With HISS, we obtain for monoclinic Al5 As1 Ga1 P5 in Cm a computed smallest direct gap of 2.873 eV. With DFT-PBEsol, we obtain for monoclinic Rh1 V1 in P2/m (-1% isotropic strain within the (001) plane) a density of states within about 0.2 eV of the Fermi level of 0.714 states/eV per atom, an energy relative to the unstrained cell of 4.048 meV/atom and a mean in-plane stress, positive in tension of -5.038 GPa. Calculations on tetragonal B1 Ca3 N3 in P4/mmm with DFT-PBEsol yield a lowest optical phonon at the zone centre (negative if imaginary) of 106.6 cm⁻¹. Calculations on Ag3AsSe4 in P-43m (-0.8% biaxial strain in the (111) plane) with HISS yield an energy relative to the unstrained cell of 0.696 meV/atom and a mean in-plane stress, positive in tension of -0.533 GPa. With BLYP, we obtain for orthorhombic Al3 As1 N1 P1 in Imm2 (P = 7.5 GPa) a volume of 17 Å³/atom. With r2SCAN+rVV10, we obtain for AuC2N3 in Cmcm a volume of 13 Å³/atom. Calculations on tetragonal Ir2 Mg1 Sc3 in P4/mmm with hybrid DFT (HSE06) yield a density of states within about 0.2 eV of the Fermi level of 0.259 states/eV per atom, a shear modulus (Hill average) of 64.73 GPa, a Young's modulus (Hill average) of 156.7 GPa, an elastic constant C11 of 252.6 GPa, an elastic constant C12 of 22.33 GPa and an elastic constant C13 of 39.69 GPa. Calculations on orthorhombic Mo3 Si4 V1 in Pmmm with hybrid DFT (HSE06) yield a density of states within about 0.2 eV of the Fermi level of 0.521 states/eV per atom.